Relaxed structures from a DFT study of interstitial Co at the perfect 60° dislocation in Si (Fd-3m)

They can include metastable forms and reference structures, such as a clean host or a free molecule. Learned potentials proposed many of the starting structures, and made any amorphous part.

The defect in the dipole's cell (CoSi576, net moment 1 μB), relaxed in r2SCAN:
577
Lattice="18.2425 -18.9558 -1.0481 21.6862 18.9558 0.6063 0 0 15.3992" pbc="T T T"
Si 23.827 -0.401 -0.189
Si 25.969 0.441 -0.205
Si 17.626 -2.759 -0.062
Si 19.83 -16.199 0.016
Si 22.114 -15.402 0.026
Si 22.26 -5.924 0.048
Si 15.476 -3.593 0.007
Si 22.105 -3.559 -0.036
Si 24.313 -2.739 -0.018
Si 15.492 -15.424 0.075
Si 15.643 -13.073 0.141
Si 22.278 -13.033 0.073
Si 24.551 -12.271 0.113
Si 17.849 -12.244 0.092
Si 17.893 -9.885 0.109
Si 24.595 -9.876 0.109
Si 20.103 -9.082 0.083
Si 13.498 -6.825 0.148
Si 20.049 -6.719 0.05
Si 26.841 -6.651 0.12
Si 15.64 -5.945 0.088
Si 29.091 -3.309 0.136
Si 11.294 -3.177 0.144
Si 13.541 -9.142 0.18
Si 26.851 -9.077 0.167
Si 29.094 -5.763 0.183
Si 11.341 -9.873 0.349
Si 31.532 -2.641 0.348
Si 10.887 -0.929 0.331
Si 32.225 -0.333 0.447
Si 9.127 -6.145 0.484
Si 38.774 -0.415 0.504
Si 34.494 0.405 0.518
Si 6.914 -6.792 0.604
Si 9.14 -3.859 0.588
Si 34.961 2.738 0.745
Si 4.984 -2.752 0.758
Si 30.813 3.831 0.9
Si 33.028 6.78 0.889
Si 5.425 -0.415 0.97
Si 7.702 0.308 1.04
Si 1.132 0.416 0.971
Si 30.819 6.119 1.001
Si 29.051 0.911 1.149
Si 8.4 2.616 1.134
Si 28.602 9.856 1.14
Si 28.651 3.161 1.329
Si 10.843 3.287 1.341
Si 10.843 5.741 1.296
Si 26.444 6.817 1.329
Si 13.087 9.057 1.313
Si 26.4 9.134 1.304
Si 24.299 13.069 1.348
Si 17.68 5.911 1.431
Si 24.301 5.936 1.392
Si 13.096 6.631 1.359
Si 19.891 6.711 1.429
Si 19.836 9.075 1.399
Si 15.344 9.859 1.372
Si 22.048 9.881 1.375
Si 22.091 12.242 1.394
Si 15.386 12.255 1.368
Si 17.657 13.029 1.406
Si 24.448 15.421 1.418
Si 15.625 2.725 1.494
Si 22.315 2.749 1.537
Si 17.834 3.546 1.513
Si 24.466 3.582 1.468
Si 17.815 15.402 1.452
Si 20.104 16.196 1.471
Si 13.973 -0.457 1.673
Si 20.539 -0.412 1.722
Si 27.186 -0.296 1.745
Si 16.113 0.388 1.661
Si 22.716 0.405 1.726
Si 18.755 -3.566 1.879
Si 25.542 -3.499 1.94
Si 14.374 -2.806 1.926
Si 20.939 -2.76 1.867
Si 16.525 -16.233 1.978
Si 18.762 -15.396 1.951
Si 18.933 -13.036 2.005
Si 21.171 -12.237 1.999
Si 21.221 -9.869 2.007
Si 16.797 -9.094 2.038
Si 23.458 -9.081 2.023
Si 16.737 -6.741 2.013
Si 23.419 -6.701 1.984
Si 18.921 -5.926 1.967
Si 25.653 -5.885 2.021
Si 12.36 -3.903 2.049
Si 27.783 -2.611 1.995
Si 14.579 -12.257 2.072
Si 14.613 -9.92 2.099
Si 27.975 -9.924 2.11
Si 30.227 -6.624 2.133
Si 12.432 -6.185 2.125
Si 32.516 -5.885 2.243
Si 10.238 -9.162 2.312
Si 32.631 -3.499 2.282
Si 34.976 -2.76 2.347
Si 31.168 0.702 2.273
Si 10.228 -6.862 2.371
Si 35.494 -0.43 2.436
Si 8.12 -2.953 2.548
Si 37.762 0.386 2.457
Si 5.865 -5.973 2.555
Si 5.935 -3.644 2.651
Si 33.962 3.615 2.684
Si 10.841 -0.895 2.777
Si 31.762 2.925 2.77
Si 34.061 5.946 2.78
Si 2.172 -0.396 2.899
Si 4.467 0.404 2.938
Si 8.562 -0.671 2.96
Si 4.956 2.74 2.997
Si 29.726 6.818 2.979
Si 29.702 9.122 3.039
Si 7.301 3.462 3.061
Si 7.422 5.854 3.094
Si 27.554 6.052 3.236
Si 9.71 6.596 3.197
Si 11.963 9.898 3.219
Si 25.31 9.937 3.223
Si 12.151 2.624 3.321
Si 14.289 5.875 3.304
Si 16.524 6.69 3.342
Si 23.195 6.729 3.316
Si 16.483 9.069 3.306
Si 23.137 9.084 3.293
Si 18.719 9.865 3.323
Si 18.766 12.236 3.331
Si 25.342 12.262 3.258
Si 21.008 13.034 3.33
Si 25.565 2.796 3.412
Si 14.399 3.493 3.383
Si 21.181 3.559 3.443
Si 27.65 3.729 3.354
Si 21.01 5.918 3.36
Si 21.176 15.397 3.389
Si 23.422 16.221 3.373
Si 12.688 0.305 3.502
Si 18.998 2.748 3.459
Si 17.221 -0.422 3.627
Si 19.385 0.401 3.618
Si 23.92 -0.392 3.674
Si 26.086 0.483 3.668
Si 22.107 -3.554 3.812
Si 17.633 -2.765 3.794
Si 24.322 -2.74 3.834
Si 19.825 -16.196 3.863
Si 15.469 -15.426 3.908
Si 22.107 -15.395 3.873
Si 22.275 -13.029 3.921
Si 17.844 -12.247 3.938
Si 20.102 -9.083 3.93
Si 20.049 -6.718 3.896
Si 15.639 -5.953 3.942
Si 22.262 -5.922 3.895
Si 15.487 -3.599 3.851
Si 11.216 -2.996 3.858
Si 15.634 -13.072 3.976
Si 24.548 -12.268 3.959
Si 17.89 -9.887 3.956
Si 24.593 -9.875 3.956
Si 26.849 -9.078 4.014
Si 26.837 -6.654 3.968
Si 29.087 -5.768 4.028
Si 29.076 -3.318 3.977
Si 13.544 -9.178 4.056
Si 13.511 -6.868 4.051
Si 11.341 -9.907 4.202
Si 31.497 -2.648 4.19
Si 32.048 -0.311 4.222
Si 9.134 -6.096 4.322
Si 34.386 0.414 4.317
Si 6.924 -6.768 4.45
Si 9.132 -3.798 4.413
Si 38.787 -0.425 4.375
Si 5.009 -2.753 4.623
Si 34.929 2.734 4.576
Si 33.023 6.739 4.744
Si 1.12 0.42 4.823
Si 30.823 3.771 4.783
Si 5.526 -0.427 4.86
Si 30.812 6.071 4.868
Si 7.872 0.287 4.977
Si 8.434 2.622 4.994
Si 28.607 9.876 4.992
Si 10.849 5.745 5.15
Si 26.428 6.862 5.125
Si 26.395 9.171 5.126
Si 10.858 3.295 5.2
Si 24.301 5.944 5.237
Si 13.1 6.633 5.209
Si 13.089 9.057 5.164
Si 19.836 9.075 5.25
Si 15.345 9.855 5.223
Si 22.048 9.881 5.226
Si 15.39 12.246 5.222
Si 22.092 12.243 5.247
Si 24.305 13.064 5.21
Si 15.615 2.725 5.341
Si 28.723 2.995 5.304
Si 24.457 3.589 5.326
Si 17.677 5.907 5.282
Si 19.889 6.709 5.282
Si 17.66 13.019 5.264
Si 17.821 15.387 5.317
Si 24.464 15.419 5.283
Si 20.104 16.188 5.328
Si 22.308 2.755 5.382
Si 17.831 3.54 5.363
Si 13.843 -0.502 5.496
Si 16.01 0.377 5.496
Si 22.71 0.411 5.542
Si 20.548 -0.413 5.552
Si 18.76 -3.569 5.732
Si 20.942 -2.76 5.716
Si 27.233 -0.331 5.657
Si 16.512 -16.225 5.816
Si 18.756 -15.398 5.796
Si 21.169 -12.239 5.848
Si 23.414 -6.706 5.835
Si 18.929 -5.928 5.817
Si 12.289 -3.736 5.811
Si 25.535 -3.512 5.792
Si 14.376 -2.81 5.763
Si 18.929 -13.037 5.854
Si 14.596 -12.271 5.926
Si 21.218 -9.871 5.857
Si 16.801 -9.092 5.888
Si 23.456 -9.086 5.872
Si 16.745 -6.738 5.863
Si 12.385 -6.061 5.94
Si 25.648 -5.894 5.873
Si 27.782 -2.647 5.853
Si 14.629 -9.945 5.957
Si 27.974 -9.922 5.959
Si 30.223 -6.623 5.981
Si 10.241 -9.145 6.148
Si 32.511 -5.883 6.086
Si 32.62 -3.496 6.126
Si 10.22 -6.842 6.207
Si 34.959 -2.762 6.196
Si 35.425 -0.421 6.243
Si 37.725 0.397 6.296
Si 31.373 0.627 6.26
Si 29.082 0.885 6.339
Si 5.881 -5.964 6.41
Si 8.181 -2.952 6.422
Si 5.978 -3.633 6.514
Si 34.006 3.61 6.556
Si 34.079 5.941 6.638
Si 2.158 -0.393 6.733
Si 4.431 0.415 6.75
Si 31.822 2.909 6.653
Si 4.953 2.745 6.837
Si 29.724 6.82 6.83
Si 8.763 -0.728 6.918
Si 7.301 3.477 6.901
Si 7.42 5.863 6.938
Si 29.71 9.126 6.886
Si 9.709 6.601 7.045
Si 27.583 3.902 7.12
Si 27.505 6.181 7.051
Si 23.143 9.086 7.144
Si 11.961 9.9 7.068
Si 25.328 9.91 7.086
Si 25.36 12.247 7.116
Si 12.153 2.592 7.18
Si 14.395 3.482 7.236
Si 14.285 5.867 7.157
Si 21.018 5.917 7.211
Si 16.52 6.684 7.194
Si 23.203 6.732 7.167
Si 16.481 9.063 7.157
Si 18.717 9.859 7.175
Si 18.765 12.228 7.187
Si 21.003 13.031 7.183
Si 21.169 15.393 7.243
Si 23.409 16.225 7.217
Si 19 2.748 7.309
Si 25.572 2.795 7.251
Si 21.185 3.556 7.297
Si 17.221 -0.418 7.444
Si 12.751 0.277 7.425
Si 23.814 -0.403 7.508
Si 19.398 0.4 7.45
Si 25.952 0.439 7.487
Si 17.626 -2.759 7.637
Si 19.827 -16.198 7.71
Si 22.112 -15.403 7.722
Si 20.05 -6.717 7.749
Si 22.26 -5.923 7.747
Si 15.476 -3.595 7.706
Si 22.104 -3.558 7.663
Si 24.312 -2.739 7.681
Si 15.515 -15.4 7.771
Si 15.652 -13.056 7.836
Si 22.277 -13.034 7.771
Si 24.549 -12.273 7.811
Si 17.856 -12.234 7.789
Si 17.896 -9.879 7.807
Si 24.593 -9.879 7.807
Si 20.106 -9.078 7.781
Si 13.498 -6.829 7.846
Si 26.836 -6.658 7.819
Si 15.64 -5.947 7.786
Si 29.083 -3.326 7.836
Si 11.294 -3.177 7.843
Si 13.541 -9.146 7.876
Si 26.847 -9.082 7.866
Si 29.085 -5.774 7.882
Si 11.341 -9.878 8.044
Si 10.888 -0.929 8.03
Si 31.513 -2.672 8.056
Si 9.126 -6.144 8.183
Si 32.176 -0.386 8.193
Si 38.772 -0.41 8.22
Si 34.493 0.424 8.208
Si 6.913 -6.791 8.305
Si 9.14 -3.858 8.288
Si 34.996 2.75 8.448
Si 4.985 -2.751 8.457
Si 30.839 3.782 8.638
Si 33.03 6.772 8.579
Si 5.428 -0.414 8.67
Si 7.704 0.308 8.739
Si 1.132 0.416 8.677
Si 30.83 6.083 8.716
Si 28.96 0.948 8.754
Si 8.4 2.616 8.833
Si 28.602 9.857 8.843
Si 28.647 3.193 9.032
Si 10.843 3.286 9.041
Si 10.842 5.739 8.995
Si 26.444 6.814 9.035
Si 13.086 9.055 9.012
Si 26.4 9.133 9.007
Si 24.299 13.067 9.049
Si 17.68 5.911 9.13
Si 24.301 5.936 9.092
Si 13.095 6.63 9.058
Si 19.891 6.71 9.129
Si 19.837 9.073 9.099
Si 15.343 9.855 9.071
Si 22.048 9.879 9.075
Si 15.385 12.248 9.069
Si 22.092 12.239 9.095
Si 17.656 13.024 9.113
Si 24.45 15.419 9.119
Si 15.625 2.725 9.193
Si 22.316 2.749 9.238
Si 17.834 3.546 9.212
Si 24.468 3.583 9.17
Si 17.813 15.395 9.169
Si 20.1 16.199 9.181
Si 13.974 -0.458 9.373
Si 20.54 -0.411 9.424
Si 27.162 -0.306 9.438
Si 16.113 0.388 9.361
Si 22.718 0.406 9.43
Si 18.776 -15.385 9.648
Si 18.756 -3.565 9.579
Si 25.539 -3.499 9.639
Si 14.374 -2.807 9.626
Si 20.94 -2.759 9.567
Si 16.542 -16.203 9.679
Si 18.94 -13.025 9.704
Si 21.177 -12.232 9.697
Si 21.223 -9.864 9.706
Si 16.798 -9.091 9.738
Si 23.46 -9.079 9.722
Si 16.738 -6.739 9.712
Si 23.419 -6.699 9.684
Si 18.923 -5.924 9.667
Si 25.652 -5.886 9.72
Si 12.361 -3.905 9.747
Si 27.78 -2.617 9.693
Si 14.583 -12.254 9.771
Si 14.613 -9.917 9.797
Si 27.972 -9.929 9.81
Si 30.22 -6.633 9.832
Si 12.433 -6.187 9.824
Si 32.51 -5.9 9.942
Si 10.238 -9.163 10.008
Si 32.62 -3.521 9.984
Si 30.936 0.599 9.99
Si 10.229 -6.863 10.068
Si 34.954 -2.76 10.051
Si 35.475 -0.427 10.142
Co 33.204 0.793 10.124
Si 8.121 -2.953 10.248
Si 37.746 0.428 10.155
Si 5.865 -5.969 10.253
Si 5.935 -3.641 10.349
Si 33.995 3.612 10.394
Si 10.842 -0.897 10.476
Si 31.81 2.817 10.494
Si 34.06 5.95 10.473
Si 2.178 -0.397 10.599
Si 4.47 0.404 10.638
Si 8.563 -0.671 10.66
Si 4.953 2.74 10.695
Si 29.729 6.812 10.677
Si 29.704 9.118 10.738
Si 7.3 3.462 10.76
Si 7.42 5.852 10.793
Si 27.559 6.044 10.942
Si 9.709 6.593 10.896
Si 11.96 9.893 10.918
Si 25.31 9.934 10.925
Si 12.15 2.623 11.021
Si 14.288 5.874 11.004
Si 16.523 6.689 11.043
Si 23.194 6.727 11.016
Si 16.482 9.068 11.007
Si 23.138 9.082 10.993
Si 18.72 9.86 11.023
Si 18.768 12.23 11.033
Si 25.343 12.26 10.959
Si 21.008 13.032 11.03
Si 25.567 2.797 11.114
Si 14.398 3.492 11.082
Si 21.18 3.559 11.144
Si 27.657 3.718 11.074
Si 21.01 5.917 11.06
Si 21.178 15.395 11.09
Si 23.424 16.221 11.072
Si 12.688 0.304 11.201
Si 18.997 2.748 11.159
Si 17.222 -0.422 11.328
Si 19.386 0.401 11.32
Si 23.93 -0.389 11.378
Si 26.098 0.488 11.377
Si 22.11 -3.55 11.513
Si 17.634 -2.765 11.494
Si 24.325 -2.737 11.535
Si 19.827 -16.195 11.564
Si 15.54 -15.358 11.621
Si 22.108 -15.396 11.573
Si 22.274 -13.029 11.621
Si 17.867 -12.219 11.639
Si 20.112 -9.071 11.63
Si 20.055 -6.709 11.596
Si 15.64 -5.953 11.642
Si 22.267 -5.916 11.596
Si 15.487 -3.599 11.551
Si 11.217 -2.997 11.557
Si 15.663 -13.022 11.681
Si 24.547 -12.27 11.659
Si 17.902 -9.867 11.657
Si 24.591 -9.878 11.656
Si 26.845 -9.084 11.714
Si 26.831 -6.662 11.668
Si 29.077 -5.781 11.728
Si 29.064 -3.338 11.674
Si 13.545 -9.178 11.757
Si 13.511 -6.868 11.751
Si 11.34 -9.905 11.899
Si 31.468 -2.671 11.877
Si 31.977 -0.348 11.855
Si 9.135 -6.098 12.021
Si 34.444 0.551 12.029
Si 6.923 -6.764 12.146
Si 9.133 -3.799 12.113
Si 38.779 -0.417 12.059
Si 5.01 -2.752 12.323
Si 35.023 2.833 12.304
Si 33.023 6.742 12.439
Si 1.117 0.422 12.515
Si 30.844 3.745 12.469
Si 5.528 -0.426 12.56
Si 30.818 6.052 12.556
Si 7.874 0.287 12.677
Si 8.433 2.622 12.694
Si 28.605 9.882 12.685
Si 10.848 5.744 12.85
Si 26.431 6.855 12.829
Si 26.397 9.166 12.827
Si 10.857 3.294 12.899
Si 24.302 5.942 12.937
Si 13.099 6.632 12.909
Si 13.088 9.056 12.864
Si 15.344 9.854 12.924
Si 22.048 9.879 12.926
Si 15.387 12.244 12.922
Si 22.094 12.241 12.946
Si 24.305 13.064 12.909
Si 15.614 2.725 13.041
Si 28.745 2.97 13.017
Si 24.455 3.587 13.026
Si 17.676 5.907 12.982
Si 19.889 6.707 12.982
Si 19.836 9.073 12.95
Si 17.658 13.017 12.96
Si 17.819 15.385 13.006
Si 24.466 15.419 12.981
Si 20.101 16.194 13.02
Si 22.307 2.754 13.082
Si 17.83 3.54 13.063
Si 13.842 -0.502 13.196
Si 16.009 0.377 13.196
Si 22.717 0.411 13.245
Si 20.553 -0.412 13.254
Si 18.761 -3.567 13.433
Si 20.944 -2.759 13.417
Si 27.262 -0.321 13.369
Si 16.526 -16.221 13.526
Si 18.766 -15.396 13.503
Si 23.416 -6.704 13.535
Si 18.931 -5.925 13.518
Si 12.289 -3.736 13.511
Si 25.539 -3.509 13.494
Si 14.376 -2.81 13.463
Si 18.933 -13.034 13.556
Si 14.603 -12.259 13.633
Si 21.172 -12.238 13.551
Si 21.22 -9.869 13.558
Si 16.805 -9.086 13.59
Si 23.458 -9.084 13.573
Si 16.747 -6.733 13.564
Si 12.385 -6.061 13.64
Si 25.65 -5.893 13.573
Si 27.785 -2.645 13.553
Si 14.632 -9.936 13.661
Si 27.973 -9.921 13.659
Si 30.223 -6.622 13.681
Si 10.241 -9.147 13.847
Si 32.51 -5.878 13.786
Si 32.617 -3.488 13.813
Si 10.22 -6.843 13.907
Si 34.956 -2.75 13.874
Si 35.42 -0.407 13.931
Si 31.399 0.637 13.905
Si 37.724 0.403 13.977
Si 5.882 -5.964 14.108
Si 8.182 -2.953 14.122
Si 29.116 0.871 14.103
Si 5.978 -3.633 14.214
Si 31.844 2.92 14.344
Si 34.021 3.649 14.261
Si 34.08 5.97 14.343
Si 2.156 -0.391 14.426
Si 4.43 0.415 14.447
Si 4.953 2.745 14.538
Si 29.72 6.83 14.509
Si 8.763 -0.728 14.618
Si 7.3 3.477 14.601
Si 7.42 5.864 14.638
Si 29.707 9.133 14.574
Si 9.709 6.601 14.745
Si 27.59 3.883 14.82
Si 27.511 6.167 14.753
Si 23.143 9.085 14.844
Si 11.962 9.901 14.769
Si 25.327 9.911 14.784
Si 25.36 12.248 14.814
Si 12.153 2.592 14.88
Si 25.572 2.792 14.948
Si 14.395 3.482 14.936
Si 14.284 5.867 14.857
Si 21.018 5.916 14.911
Si 16.519 6.684 14.894
Si 23.203 6.731 14.866
Si 16.481 9.064 14.857
Si 18.717 9.859 14.874
Si 18.765 12.228 14.883
Si 21.004 13.031 14.878
Si 21.17 15.394 14.934
Si 23.409 16.226 14.913
Si 18.999 2.748 15.008
Si 21.184 3.556 14.997
Si 17.22 -0.417 15.143
Si 12.75 0.277 15.124
Si 19.397 0.401 15.149
